Calculated properties

Crystal; Symmetry; Case; Method; Distance from the W atom to its nearest neighbour, Te (charge 0) [Å]; Displacement of the W atom from the lattice site (charge 0) [Å]
rhombohedral Bi2Te3; R-3m; W on Bi's site; r2SCAN+rVV10; 2.81; 0.23